Calculated properties

HISS predicts that V_O–F complex near the a-HfO2/a-SiO2 interface (a-HfO2 side of interface 1, d = 0.3 Å) (remark: one site in one model; a metastable level in HSE06; its depth differs with its charge; the same calculation in HSE06 missed its lab check) has an ε(+1/0) − E_VBM, a-HfO2 of 5.55 eV.